Relaxed structures from a DFT study of SiHI2 adsorbed on Si-terminated IrSi(011) (axes b < a < c) precovered with 2.5 CH2CHCH2 per nm²

They can include metastable forms and reference structures, such as a clean host or a free molecule. Learned potentials proposed many of the starting structures, and made any amorphous part.

A slab (C12H21I2Ir48Si49), relaxed in rev-vdW-DF2 with the first 48 atoms held:
132
Lattice="13.176 0 0 -5.5698 11.9409 0 0 0 25" pbc="T T F"
Si 6.923 2.416 6
Si -0.296 2.818 6
Si 2.237 5.401 6
Si 8.194 5.803 6
Si -2.449 8.386 6
Si 3.507 8.788 6
Si 6.04 11.371 6
Si -1.179 11.774 6
Ir 0.398 0.6 6.788
Ir 4.62 2.107 6.788
Ir 8.888 3.585 6.788
Ir -0.066 5.092 6.788
Ir 4.201 6.571 6.788
Ir 8.423 8.078 6.788
Ir -0.485 9.556 6.788
Ir 3.737 11.063 6.788
Ir 6.696 0.194 7.05
Ir 10.963 1.672 7.05
Ir 2.009 3.179 7.05
Ir 6.277 4.657 7.05
Ir -2.677 6.164 7.05
Ir 1.59 7.643 7.05
Ir 5.812 9.15 7.05
Ir -3.096 10.628 7.05
Si 2.703 0.961 7.837
Si 8.66 1.364 7.837
Si 11.193 3.947 7.837
Si 3.973 4.349 7.837
Si 6.506 6.932 7.837
Si -0.713 7.334 7.837
Si 1.82 9.917 7.837
Si 7.777 10.319 7.837
Si 12.434 0.724 8.916
Si 5.215 1.126 8.916
Si 7.747 3.709 8.916
Si 0.528 4.111 8.916
Si 3.061 6.694 8.916
Si 9.018 7.096 8.916
Si -1.625 9.68 8.916
Si 4.331 10.082 8.916
Ir 10.131 0.415 9.704
Ir 1.222 1.894 9.704
Ir 5.444 3.401 9.704
Ir 9.712 4.879 9.704
Ir 0.758 6.386 9.704
Ir 5.025 7.864 9.704
Ir -3.929 9.371 9.704
Ir 0.339 10.849 9.704
Ir 7.51 1.498 9.92
Ir -1.372 2.956 9.883
Ir 2.83 4.484 9.895
Ir 7.098 5.946 9.936
Ir -1.864 7.465 9.873
Ir 2.414 8.926 9.935
Ir 6.624 10.455 9.889
Ir -2.255 11.921 9.932
Si 3.48 2.289 10.691
Si 9.526 2.634 10.67
Si -1.182 5.247 10.677
Si 7.287 8.26 10.676
Si 0.108 8.62 10.683
Si 2.61 11.232 10.701
Si -4.542 11.589 10.7
Si 4.781 5.636 10.788
Si 1.413 5.396 11.85
Si 0.104 2.028 11.897
Si 6.038 2.451 11.869
Si 8.58 5.008 11.888
Si 3.916 7.996 11.865
Si -3.303 8.425 11.899
Si -0.771 10.984 11.884
Si 5.174 11.374 11.905
Ir -2.582 6.175 12.445
Ir 10.936 1.77 12.467
Ir 2.121 3.194 12.53
Ir 5.92 9.147 12.522
Ir 6.776 0.245 12.564
Ir 8.329 2.764 12.641
Ir 6.268 4.726 12.584
Ir 7.946 7.209 12.623
Ir 1.605 7.711 12.63
Ir -3.085 10.707 12.588
Ir 4.113 1.244 12.655
Ir -0.558 4.223 12.682
Ir -1.018 8.728 12.721
Ir 3.243 10.204 12.675
Ir 7.441 11.724 12.674
Ir 3.666 5.789 12.971
Si -0.408 6.484 13.428
Si 9.08 0.552 13.544
Si 8.112 9.5 13.548
Si 1.789 0.982 13.569
Si 4.346 3.48 13.608
Si 10.307 3.914 13.578
Si 5.729 6.972 13.642
Si 0.929 9.938 13.56
H 3.17 5.563 14.698
Si 2.43 7.06 14.665
C 6.819 0.226 14.803
C 6.344 4.669 14.8
C -3.181 10.719 14.834
H 6.105 1.019 15.05
H 7.335 4.246 15.006
H -2.174 10.386 15.109
C -4.248 9.7 15.246
C 0.751 10.791 15.244
C 2.119 0.224 15.284
C 8.242 0.578 15.256
C 5.23 3.72 15.28
C 6.249 6.122 15.284
C 10.332 4.01 15.506
H -3.795 8.74 15.541
H -0.319 10.823 15.504
H 7.238 6.508 15.585
H 3.011 0.686 15.739
H 8.293 1.592 15.683
H 5.649 2.779 15.668
H -0.782 3.257 15.69
H 10.579 5.06 15.745
H 9.337 3.79 15.924
H 1.278 0.305 15.992
C 11.367 3.07 16.03
H 3.089 11.803 15.982
H 4.59 4.154 16.065
I 0.349 6.313 16.147
H 5.555 6.252 16.127
H 8.266 10.048 16.056
H 1.304 10.36 16.09
I 3.652 8.502 16.306
C 11.142 2.021 16.829
H 11.956 1.367 17.145
H 10.142 1.784 17.201

A slab (C12H21I2Ir48Si49), relaxed in rev-vdW-DF2 with the first 48 atoms held:
132
Lattice="13.176 0 0 -5.5698 11.9409 0 0 0 25" pbc="T T F"
Si 6.923 2.416 6
Si -0.296 2.818 6
Si 2.237 5.401 6
Si 8.194 5.803 6
Si -2.449 8.386 6
Si 3.507 8.788 6
Si 6.04 11.371 6
Si -1.179 11.774 6
Ir 0.398 0.6 6.788
Ir 4.62 2.107 6.788
Ir 8.888 3.585 6.788
Ir -0.066 5.092 6.788
Ir 4.201 6.571 6.788
Ir 8.423 8.078 6.788
Ir -0.485 9.556 6.788
Ir 3.737 11.063 6.788
Ir 6.696 0.194 7.05
Ir 10.963 1.672 7.05
Ir 2.009 3.179 7.05
Ir 6.277 4.657 7.05
Ir -2.677 6.164 7.05
Ir 1.59 7.643 7.05
Ir 5.812 9.15 7.05
Ir -3.096 10.628 7.05
Si 2.703 0.961 7.837
Si 8.66 1.364 7.837
Si 11.193 3.947 7.837
Si 3.973 4.349 7.837
Si 6.506 6.932 7.837
Si -0.713 7.334 7.837
Si 1.82 9.917 7.837
Si 7.777 10.319 7.837
Si 12.434 0.724 8.916
Si 5.215 1.126 8.916
Si 7.747 3.709 8.916
Si 0.528 4.111 8.916
Si 3.061 6.694 8.916
Si 9.018 7.096 8.916
Si -1.625 9.68 8.916
Si 4.331 10.082 8.916
Ir 10.131 0.415 9.704
Ir 1.222 1.894 9.704
Ir 5.444 3.401 9.704
Ir 9.712 4.879 9.704
Ir 0.758 6.386 9.704
Ir 5.025 7.864 9.704
Ir -3.929 9.371 9.704
Ir 0.339 10.849 9.704
Ir 7.503 1.495 9.872
Ir -1.375 2.964 9.92
Ir 2.828 4.486 9.896
Ir 7.097 5.948 9.929
Ir -1.86 7.471 9.886
Ir 2.41 8.924 9.945
Ir 6.623 10.458 9.89
Ir -2.258 11.92 9.927
Si 3.474 2.291 10.696
Si 9.512 2.628 10.685
Si -1.194 5.267 10.671
Si 7.289 8.261 10.669
Si 0.107 8.624 10.713
Si 2.611 11.234 10.692
Si -4.544 11.591 10.694
Si 4.777 5.641 10.779
Si 0.114 2.03 11.886
Si 6.033 2.433 11.872
Si 8.578 4.999 11.869
Si 1.422 5.423 11.852
Si 3.896 7.997 11.868
Si -3.299 8.415 11.904
Si -0.79 10.978 11.895
Si 5.146 11.376 11.912
Ir 6.793 0.224 12.461
Ir 10.964 1.747 12.545
Ir 2.125 3.203 12.541
Ir 6.27 4.716 12.543
Ir -2.584 6.168 12.49
Ir 5.904 9.136 12.507
Ir -0.539 4.237 12.643
Ir 7.94 7.201 12.612
Ir -3.109 10.701 12.576
Ir 4.112 1.231 12.653
Ir 8.32 2.754 12.656
Ir 1.605 7.736 12.68
Ir 3.218 10.197 12.684
Ir 7.434 11.717 12.66
Ir -1.019 8.745 12.753
Ir 3.666 5.777 12.974
Si 8.983 0.547 13.547
Si 10.294 3.954 13.528
Si -0.403 6.492 13.45
Si 8.09 9.491 13.534
Si 1.792 0.976 13.559
Si 4.36 3.472 13.599
Si 5.727 6.96 13.639
Si 0.89 10.024 13.642
H 3.177 5.485 14.67
Si 2.446 7.007 14.688
C 10.914 1.777 14.792
C 6.406 4.643 14.75
C -3.22 10.709 14.815
H 7.411 4.238 14.935
H 11.94 1.487 15.053
H -2.21 10.368 15.06
C 9.881 0.731 15.217
C 5.324 3.66 15.227
C -4.283 9.691 15.236
C 2.098 0.212 15.276
C 10.605 3.214 15.251
C 6.297 6.086 15.254
H 4.787 11.701 15.438
H 5.767 2.684 15.475
H 7.286 6.483 15.541
H -3.829 8.733 15.539
C 0.91 10.227 15.562
H 2.997 0.659 15.73
H -1.701 3.681 15.74
H 1.96 10.485 15.77
H 9.741 3.269 15.933
H 1.257 0.298 15.982
H 0.726 9.22 15.974
H 8.229 10.044 16.04
H 9.274 1.034 16.085
H 4.742 4.017 16.093
I 0.337 6.106 16.115
H 5.621 6.189 16.114
C 0.013 11.207 16.226
H -1.018 10.886 16.4
I 3.683 8.228 16.493
H 6.975 0.837 16.558
C 5.952 0.47 16.678
H 5.249 1.122 17.2

A slab (C12H21I2Ir48Si49), relaxed in rev-vdW-DF2 with the first 48 atoms held:
132
Lattice="13.176 0 0 -5.5698 11.9409 0 0 0 25" pbc="T T F"
Si 6.923 2.416 6
Si -0.296 2.818 6
Si 2.237 5.401 6
Si 8.194 5.803 6
Si -2.449 8.386 6
Si 3.507 8.788 6
Si 6.04 11.371 6
Si -1.179 11.774 6
Ir 0.398 0.6 6.788
Ir 4.62 2.107 6.788
Ir 8.888 3.585 6.788
Ir -0.066 5.092 6.788
Ir 4.201 6.571 6.788
Ir 8.423 8.078 6.788
Ir -0.485 9.556 6.788
Ir 3.737 11.063 6.788
Ir 6.696 0.194 7.05
Ir 10.963 1.672 7.05
Ir 2.009 3.179 7.05
Ir 6.277 4.657 7.05
Ir -2.677 6.164 7.05
Ir 1.59 7.643 7.05
Ir 5.812 9.15 7.05
Ir -3.096 10.628 7.05
Si 2.703 0.961 7.837
Si 8.66 1.364 7.837
Si 11.193 3.947 7.837
Si 3.973 4.349 7.837
Si 6.506 6.932 7.837
Si -0.713 7.334 7.837
Si 1.82 9.917 7.837
Si 7.777 10.319 7.837
Si 12.434 0.724 8.916
Si 5.215 1.126 8.916
Si 7.747 3.709 8.916
Si 0.528 4.111 8.916
Si 3.061 6.694 8.916
Si 9.018 7.096 8.916
Si -1.625 9.68 8.916
Si 4.331 10.082 8.916
Ir 10.131 0.415 9.704
Ir 1.222 1.894 9.704
Ir 5.444 3.401 9.704
Ir 9.712 4.879 9.704
Ir 0.758 6.386 9.704
Ir 5.025 7.864 9.704
Ir -3.929 9.371 9.704
Ir 0.339 10.849 9.704
Ir 7.503 1.495 9.872
Ir -1.375 2.964 9.919
Ir 2.828 4.486 9.896
Ir 7.098 5.948 9.929
Ir -1.86 7.471 9.886
Ir 2.409 8.924 9.945
Ir 6.623 10.458 9.89
Ir -2.258 11.92 9.927
Si 3.474 2.291 10.697
Si 9.512 2.628 10.685
Si -1.194 5.267 10.671
Si 7.289 8.261 10.67
Si 0.107 8.624 10.713
Si 2.611 11.233 10.692
Si -4.543 11.591 10.693
Si 4.777 5.641 10.779
Si 0.115 2.03 11.885
Si 6.034 2.432 11.872
Si 8.578 4.998 11.869
Si 1.421 5.422 11.851
Si 3.896 7.996 11.868
Si -3.299 8.415 11.905
Si -0.789 10.978 11.895
Si 5.146 11.376 11.911
Ir 6.794 0.224 12.461
Ir 10.965 1.746 12.543
Ir 2.124 3.202 12.543
Ir 6.27 4.715 12.543
Ir -2.584 6.167 12.491
Ir 5.904 9.136 12.507
Ir -0.539 4.237 12.643
Ir 7.94 7.2 12.612
Ir -3.109 10.7 12.576
Ir 4.112 1.231 12.653
Ir 8.321 2.753 12.657
Ir 1.605 7.735 12.68
Ir 3.218 10.196 12.683
Ir 7.434 11.717 12.659
Ir -1.019 8.746 12.754
Ir 3.665 5.776 12.972
Si -0.403 6.492 13.449
Si 8.985 0.546 13.548
Si 10.295 3.953 13.528
Si 8.089 9.491 13.534
Si 1.792 0.975 13.559
Si 4.361 3.472 13.598
Si 5.727 6.958 13.638
Si 0.892 10.025 13.643
H 3.171 5.485 14.67
Si 2.443 7.004 14.689
C 10.919 1.776 14.789
C 6.405 4.641 14.751
C -3.222 10.707 14.816
H 7.409 4.234 14.935
H 11.947 1.489 15.049
H -2.215 10.359 15.063
C 9.891 0.725 15.214
C 5.321 3.661 15.229
C -4.29 9.693 15.237
C 2.101 0.211 15.275
C 10.606 3.211 15.25
C 6.297 6.084 15.253
H 4.8 11.694 15.426
H 5.761 2.685 15.482
H 7.287 6.481 15.539
H -3.841 8.736 15.549
C 0.909 10.23 15.561
H 3.004 0.657 15.725
H -1.703 3.679 15.743
H 1.964 10.468 15.774
H 9.74 3.262 15.931
H 1.265 0.301 15.987
H 0.704 9.228 15.975
H 8.219 10.053 16.036
H 9.29 1.02 16.088
H 4.736 4.024 16.09
I 0.331 6.106 16.115
H 5.623 6.188 16.115
C 0.029 11.23 16.217
H -1.017 10.942 16.359
I 3.677 8.217 16.501
H 7.032 0.809 16.61
C 5.995 0.474 16.697
H 5.3 1.139 17.211

A slab (C12H21I2Ir48Si49), relaxed in rev-vdW-DF2 with the first 48 atoms held:
132
Lattice="13.176 0 0 -5.5698 11.9409 0 0 0 25" pbc="T T F"
Si 6.923 2.416 6
Si -0.296 2.818 6
Si 2.237 5.401 6
Si 8.194 5.803 6
Si -2.449 8.386 6
Si 3.507 8.788 6
Si 6.04 11.371 6
Si -1.179 11.774 6
Ir 0.398 0.6 6.788
Ir 4.62 2.107 6.788
Ir 8.888 3.585 6.788
Ir -0.066 5.092 6.788
Ir 4.201 6.571 6.788
Ir 8.423 8.078 6.788
Ir -0.485 9.556 6.788
Ir 3.737 11.063 6.788
Ir 6.696 0.194 7.05
Ir 10.963 1.672 7.05
Ir 2.009 3.179 7.05
Ir 6.277 4.657 7.05
Ir -2.677 6.164 7.05
Ir 1.59 7.643 7.05
Ir 5.812 9.15 7.05
Ir -3.096 10.628 7.05
Si 2.703 0.961 7.837
Si 8.66 1.364 7.837
Si 11.193 3.947 7.837
Si 3.973 4.349 7.837
Si 6.506 6.932 7.837
Si -0.713 7.334 7.837
Si 1.82 9.917 7.837
Si 7.777 10.319 7.837
Si 12.434 0.724 8.916
Si 5.215 1.126 8.916
Si 7.747 3.709 8.916
Si 0.528 4.111 8.916
Si 3.061 6.694 8.916
Si 9.018 7.096 8.916
Si -1.625 9.68 8.916
Si 4.331 10.082 8.916
Ir 10.131 0.415 9.704
Ir 1.222 1.894 9.704
Ir 5.444 3.401 9.704
Ir 9.712 4.879 9.704
Ir 0.758 6.386 9.704
Ir 5.025 7.864 9.704
Ir -3.929 9.371 9.704
Ir 0.339 10.849 9.704
Ir 7.517 1.482 9.906
Ir 2.82 4.48 9.925
Ir 7.125 5.945 9.868
Ir -1.859 7.464 9.911
Ir 2.437 8.926 9.884
Ir 6.636 10.462 9.93
Ir -2.276 11.907 9.905
Ir 11.796 2.945 9.966
Si 4.844 5.63 10.639
Si 3.473 2.28 10.681
Si 9.52 2.626 10.678
Si -1.18 5.247 10.716
Si 7.279 8.258 10.695
Si 0.164 8.598 10.666
Si 2.646 11.207 10.699
Si -4.592 11.608 10.813
Si 6.111 2.42 11.847
Si 0.123 2.032 11.924
Si 8.617 4.998 11.871
Si 1.355 5.379 11.905
Si 3.935 8.009 11.912
Si -3.344 8.414 11.861
Si -0.814 10.95 11.863
Si 5.223 11.406 11.89
Ir 6.278 4.732 12.415
Ir 6.741 0.179 12.47
Ir -2.595 6.22 12.529
Ir 1.573 7.712 12.475
Ir -3.125 10.717 12.549
Ir 4.172 1.246 12.602
Ir 2.146 3.19 12.64
Ir 3.643 5.738 12.603
Ir 7.92 7.182 12.619
Ir -1.059 8.722 12.626
Ir 5.931 9.181 12.625
Ir 8.375 2.756 12.663
Ir -0.58 4.221 12.719
Ir 3.253 10.21 12.709
Ir 10.949 1.705 12.861
Ir 7.507 11.807 13.05
Si 4.472 3.549 13.497
Si 5.646 6.817 13.514
Si 0.945 9.829 13.528
Si 8.935 0.497 13.633
Si 1.994 0.933 13.625
Si 10.272 3.995 13.612
Si -0.302 6.523 13.554
Si 8.22 9.456 13.595
C 6.559 0.197 14.688
C -2.602 6.33 14.753
H 7.324 11.648 14.775
H 5.669 0.817 14.879
Si 11.728 0.959 14.896
C 2.448 3.057 14.937
H -3.225 7.212 14.95
C 6.078 8.903 14.876
C 7.838 0.859 15.173
H 7.722 1.961 15.214
C 9.904 5.028 15.181
H 8.806 5.148 15.181
C 5.441 7.572 15.234
H 5.466 9.758 15.168
C 0.778 10.702 15.197
C 2.346 1.589 15.347
H 1.59 3.656 15.254
C 3.8 3.674 15.261
C -1.165 6.565 15.253
C 7.54 9.053 15.319
H 4.361 7.676 15.431
H 3.726 4.744 15.512
H -0.221 10.558 15.638
H 3.313 1.193 15.699
H -1.058 7.55 15.735
H 7.94 8.115 15.735
H -0.814 5.785 15.944
H 1.539 10.393 15.931
H 1.594 1.399 16.123
H 4.343 3.144 16.059
H 5.924 7.049 16.073
H 7.665 9.853 16.067
H 8.168 0.513 16.162
H 10.225 4.638 16.157
I -0.7 2.822 16.446
I 5.111 11.619 16.883

A slab (C12H20Ir48Si48), relaxed in rev-vdW-DF2 with the first 48 atoms held:
128
Lattice="13.176 0 0 -5.5698 11.9409 0 0 0 25" pbc="T T F"
Si 6.923 2.416 6
Si -0.296 2.818 6
Si 2.237 5.401 6
Si 8.194 5.803 6
Si -2.449 8.386 6
Si 3.507 8.788 6
Si 6.04 11.371 6
Si -1.179 11.774 6
Ir 0.398 0.6 6.788
Ir 4.62 2.107 6.788
Ir 8.888 3.585 6.788
Ir -0.066 5.092 6.788
Ir 4.201 6.571 6.788
Ir 8.423 8.078 6.788
Ir -0.485 9.556 6.788
Ir 3.737 11.063 6.788
Ir 6.696 0.194 7.05
Ir 10.963 1.672 7.05
Ir 2.009 3.179 7.05
Ir 6.277 4.657 7.05
Ir -2.677 6.164 7.05
Ir 1.59 7.643 7.05
Ir 5.812 9.15 7.05
Ir -3.096 10.628 7.05
Si 2.703 0.961 7.837
Si 8.66 1.364 7.837
Si 11.193 3.947 7.837
Si 3.973 4.349 7.837
Si 6.506 6.932 7.837
Si -0.713 7.334 7.837
Si 1.82 9.917 7.837
Si 7.777 10.319 7.837
Si 12.434 0.724 8.916
Si 5.215 1.126 8.916
Si 7.747 3.709 8.916
Si 0.528 4.111 8.916
Si 3.061 6.694 8.916
Si 9.018 7.096 8.916
Si -1.625 9.68 8.916
Si 4.331 10.082 8.916
Ir 10.131 0.415 9.704
Ir 1.222 1.894 9.704
Ir 5.444 3.401 9.704
Ir 9.712 4.879 9.704
Ir 0.758 6.386 9.704
Ir 5.025 7.864 9.704
Ir -3.929 9.371 9.704
Ir 0.339 10.849 9.704
Ir 7.507 1.5 9.925
Ir 11.797 2.95 9.872
Ir 2.818 4.481 9.874
Ir 7.108 5.949 9.927
Ir -1.86 7.454 9.887
Ir 2.423 8.932 9.892
Ir 6.62 10.454 9.882
Ir -2.259 11.92 9.924
Si 3.491 2.287 10.669
Si 9.525 2.638 10.67
Si 4.819 5.617 10.706
Si 7.289 8.26 10.676
Si 0.117 8.612 10.68
Si 2.611 11.229 10.696
Si -4.555 11.599 10.697
Si -1.149 5.188 10.795
Si 0.054 2.11 11.906
Si 6.031 2.458 11.889
Si 8.573 5.031 11.876
Si 1.346 5.36 11.885
Si 3.882 7.992 11.903
Si -3.332 8.417 11.892
Si -0.774 10.993 11.883
Si 5.161 11.4 11.895
Ir 10.921 1.796 12.485
Ir 2.122 3.17 12.483
Ir -2.575 6.178 12.487
Ir 1.539 7.72 12.47
Ir 5.901 9.166 12.492
Ir 6.78 0.235 12.577
Ir 4.12 1.246 12.643
Ir 8.31 2.771 12.638
Ir 6.265 4.747 12.583
Ir 7.917 7.22 12.641
Ir -3.11 10.721 12.565
Ir 3.618 5.753 12.676
Ir -1.058 8.768 12.7
Ir 3.245 10.2 12.669
Ir 7.421 11.757 12.664
Ir -0.549 4.274 13.064
Si -0.363 6.596 13.389
Si 9.063 0.559 13.544
Si 1.787 0.982 13.533
Si 5.587 6.962 13.545
Si 8.084 9.521 13.537
Si 0.96 9.889 13.54
Si 4.296 3.534 13.567
Si 10.209 3.954 13.579
C 6.842 0.163 14.829
C 6.205 4.785 14.825
C -3.184 10.739 14.81
H -0.512 2.203 15.031
H 6.086 0.909 15.1
C -0.216 3.252 15.113
H 7.218 4.457 15.095
H -2.177 10.399 15.081
C -4.26 9.734 15.23
C 2.133 0.248 15.257
C 8.253 0.582 15.269
C 5.133 3.778 15.257
C 5.942 6.235 15.267
C 0.864 10.69 15.254
H 0.831 3.442 15.355
C -1.175 4.218 15.417
C 10.521 3.971 15.467
H -3.817 8.768 15.523
H 5.583 2.831 15.597
H -0.17 10.661 15.634
H 3.038 0.706 15.69
H 8.264 1.61 15.67
H 6.844 6.702 15.697
H -0.825 5.181 15.796
H 10.272 2.994 15.907
H 1.309 0.337 15.984
H 9.981 4.767 15.996
H 5.115 6.325 15.988
H 8.264 10.091 16.043
H 1.527 10.247 16.013
H 3.125 11.844 16.015
H 4.472 4.152 16.056
